Simulation summary

| Compound | Symmetry | Case | Method | Calculated electronic band gap [eV] | experiment |
|---|---|---|---|---|---|
| CrLiSe2 (10-10) surface | P-3m1, trigonal | 9.5 Å film | HSE06 | 1.0 | - |
| Al3RhSn2Y3 | P-62m, hexagonal | - | PBEsol | 0.0 | - |
| Ca2Rh | Fm-3m | - | MS0 | 0.0 | - |
| Lu2S2Te (010) surface | Immm, orthorhombic | 10.4 Å film | HISS | 3.2 | - |
| Au3Ag3In2 | P3m1 | - | HISS | 0.0 | - |
| Co2HoSi2 (100) surface | I4/mmm, tetragonal | 3.8 Å film | PBEsol | 0.0 | - |
| BiGeScTe4 | R3m, rhombohedral | 2D slab, 1 layer | GW (G₀W₀@r2SCAN) | 1.4 | - |
| BiKSr | P4/nmm, tetragonal | - | GW (G₀W₀@r2SCAN) | 1.6 | - |
| Au3Sn2Sr (100) surface | C2/m, monoclinic | 8.3 Å film | HISS | 0.0 | - |
| AgAu3In8 | P422, tetragonal | - | SG4 | 0.0 | - |
| Ba2BiKO5 (100) surface | Immm, orthorhombic | 8.6 Å film | HSE06 | 2.9 | - |
| Ag4Cu3 | C2/m | - | HSE06 | 0.0 | - |
| BGa4P4Sb | - | film, in (11-20) orientation,, about 8 Å thick (on the ordered crystal's own axes), with As for the outermost P | PBEsol | 0.4 | - |
| Hg2InSe (110) surface | C2/m, monoclinic | 3.9 Å film | HSE06 | 1.1 | - |
| Te2Se | P63mc | sheet, 1 layer | HSE06+D3(BJ) | 1.1 | - |
| aluminum nitride (AlN) | P42/mnm, tetragonal | (110)-oriented surface, 13.1 Å film | HSE06 | 3.6 | bulk AlN (wurtzite, P63mc): band gap 6.2 eV (298 K) |